LuNiRu [Imma] by DFT-r2SCAN -> shear elastic modulus 59 GPa, E-modulus 159 GPa
zirconium rhodium phosphide (ZrRhP) [Pnma, orthorhombic] by r2SCAN+rVV10 -> shear elastic modulus 112 GPa, E-modulus 287 GPa
Lu2SI2 [R-3m, rhombohedral] by DFT-r2SCAN -> shear elastic modulus 9 GPa, E-modulus 24 GPa
Magnéli phase V5O9 [P-1, triclinic] by DFT-r2SCAN -> shear elastic modulus 97 GPa, E-modulus 252 GPa